First-principles data

LC-ωPBE-D3(BJ)/SMD//B3LYP-D4 run on hydrolytic cleavage of the silicon–nitrogen bond of the SiCN model compound SiF₃-N(CH₃)₂ facilitated by aqueous H₃PO₄, associative pathway, 3 additional explicit waters, etchant concentration 1 mol/L (remark: this method missed its lab check) finished: Gibbs energy of the reactant complex relative to the separated reactants (25 °C) = 24.7 kJ/mol, Gibbs energy of the first transition state relative to the separated reactants (Si-O forms and H transfer, 25 °C) = 31.6 kJ/mol, Gibbs energy of the first intermediate relative to the separated reactants (adduct, 25 °C) = -50.5 kJ/mol, Gibbs energy of the second transition state relative to the separated reactants (Si-O forms, 25 °C) = -21.1 kJ/mol, Gibbs energy of the second intermediate relative to the separated reactants (adduct, 25 °C) = -69.8 kJ/mol, Gibbs energy of the third transition state relative to the separated reactants (Si-O breaks and 2 H transfers, 25 °C) = -6.6 kJ/mol
PBE0-D3(BJ)/SMD//B3LYP-D4 run on Al-N hydrolysis step in acidic wet etching of AlN (modeled by the Al(OH)F(H₂O)-NHAl(OH)₂(H₂O) cluster) with aqueous H₃O⁺, 3 additional explicit water molecules, 1 M etchant, hydrolysis (remark: this method missed its lab check; includes the metal's uptake of water; the metal may hold too few waters; forms with a further bridge, which can be much lower, were left out) finished: Gibbs energy of the reactant complex relative to the separated reactants (25 °C) = -31.8 kJ/mol, Gibbs energy of the transition state relative to the separated reactants (Al-N breaks and H transfer, 25 °C) = 34.1 kJ/mol, Gibbs energy of the product complex relative to the separated reactants (25 °C) = -86.5 kJ/mol
ωB97M-V/SMD//B3LYP-D4 run on breaking of the Ge-O bond of GeF₃-OSi(OH)₃ by water in aqueous solution (a model cluster for germanium silicate), 3 additional explicit water molecules, pure water, associative mechanism (remark: this method missed its lab check) finished: Gibbs energy of the reactant complex relative to the separated reactants (25 °C) = 5.0 kJ/mol, Gibbs energy of the first transition state relative to the separated reactants (Ge-O forms, 25 °C) = 9.5 kJ/mol, Gibbs energy of the first intermediate relative to the separated reactants (adduct, 25 °C) = -30.5 kJ/mol, Gibbs energy of the second transition state relative to the separated reactants (Ge-O forms, 25 °C) = -19.2 kJ/mol, Gibbs energy of the second intermediate relative to the separated reactants (adduct, 25 °C) = -58.4 kJ/mol, Gibbs energy of the third transition state relative to the separated reactants (2 H transfers, 25 °C) = -26.4 kJ/mol
r2SCAN-D4/SMD//B3LYP-D4 run on attack of aqueous F⁻, accompanied by NH₄⁺, on SiGe (modeled by the Ge(OH)₃-SiH₃ cluster) with rupture of the Ge–Si bond, associative route in 1 M pre-associated etchant with 3 extra explicit solvent waters (remark: this method missed its lab check) finished: Gibbs energy of the reactant complex relative to the separated reactants (25 °C) = 9.6 kJ/mol, Gibbs energy of the first transition state relative to the separated reactants (Ge-F forms, 25 °C) = 24.5 kJ/mol, Gibbs energy of the intermediate relative to the separated reactants (adduct, 25 °C) = 16.5 kJ/mol, Gibbs energy of the second transition state relative to the separated reactants (Ge-Si breaks and H transfer, 25 °C) = 146.2 kJ/mol, Gibbs energy of the product complex relative to the separated reactants (25 °C) = -4.7 kJ/mol
ωB97M-V/C-PCM//B3LYP-D4 run on Si–O bond hydrolysis of Si(OH)₃-OH in water, 2 additional explicit water molecules, pure water, associative mechanism (remark: this method missed its lab check) finished: Gibbs energy of the reactant complex relative to the separated reactants (25 °C) = 10.8 kJ/mol, Gibbs energy of the intermediate relative to the separated reactants (adduct, 25 °C) = 105.4 kJ/mol, Gibbs energy of the product complex relative to the separated reactants (25 °C) = 10.8 kJ/mol
ωB97M-V/C-PCM//B3LYP-D4 run on HO₂⁻-driven aqueous oxidation of Si-H in the SiH(NH₂)₂-H model cluster of hydrogen-rich nitride or polysilazane, multistep oxidation in 1 M etchant with 3 extra explicit solvent waters (remark: this method missed its lab check) finished: Gibbs energy of the reactant complex relative to the separated reactants (25 °C) = 21.3 kJ/mol, Gibbs energy of the first transition state relative to the separated reactants (Si-O forms and H transfer, 25 °C) = 44.1 kJ/mol, Gibbs energy of the first intermediate relative to the separated reactants (adduct, 25 °C) = 21.3 kJ/mol, Gibbs energy of the second transition state relative to the separated reactants (H transfer, 25 °C) = 30.0 kJ/mol, Gibbs energy of the second intermediate relative to the separated reactants (adduct, 25 °C) = 5.7 kJ/mol, Gibbs energy of the third transition state relative to the separated reactants (Si-O forms and 2 H transfers, 25 °C) = 72.2 kJ/mol
PBE0-D3(BJ)/SMD//B3LYP-D4 run on H₂F₃⁻-mediated Si–O bond scission in the SiO₂ model cluster Si(OSiH₃)₃-OH in water, associative pathway, 3 additional explicit waters, etchant concentration 1 mol/L (remark: this method missed its lab check) finished: Gibbs energy of the reactant complex relative to the separated reactants (25 °C) = 25.7 kJ/mol
r2SCAN-D4/SMD//B3LYP-D4 run on cluster-model (Si10, H-capped, (100)-like) edge SiHF-Si bond under oxidation by H₂O₂ with NH₃ in aqueous solution, nonconcerted oxidation, 3 additional explicit H₂O, 1 M preformed etchant complex (remark: this method missed its lab check) finished: Gibbs energy of the reactant complex relative to the separated reactants (25 °C) = 25.6 kJ/mol, Gibbs energy of the intermediate relative to the separated reactants (adduct, 25 °C) = -1.6 kJ/mol, Gibbs energy of the second transition state relative to the separated reactants (Si-O forms, Si-Si breaks, O-O breaks and H transfer, 25 °C) = -10.8 kJ/mol, Gibbs energy of the product complex relative to the separated reactants (25 °C) = -489.2 kJ/mol